| Formula | Space group | System | Functional | Result |
|---|---|---|---|---|
| CaPbS2 | R-3m, No. 166 | Bi dopant on a S site (Bi_S), 1 in 14 | DFT (PBEsol) | substitution energy 3.42 eV |
| ordered Ga0.2Al0.8As | R3m, No. 160 | (11-20) face, 4.1 Å film | PBE+D3(BJ) | ionization energy 5.64 eV |